Calculated properties

Within r²SCAN+rVV10, the reaction O-H* + Hf(NMe2)4 → O-Hf(NMe2)3* + HNMe2 (Hf(NMe2)4 = tetrakis(dimethylamido)hafnium) at a full inhibitor layer of dichlorodimethylsilane (bound by SiMe2Cl2 + H* → SiC2H6Cl* + HCl; 2.8 per nm²), less one molecule per cell, on amorphous SiO2 with 4.1 OH per nm² (1.45 nm² cell) (remark: not checked against measurements; from a constrained structure, not a true saddle; one patch of a glass that a learned potential made; the slab has a lower form) is found to have an energy of the transition state with respect to the separated reactants of -0.75 eV and an activation barrier from the adsorbed state of 0.06 eV.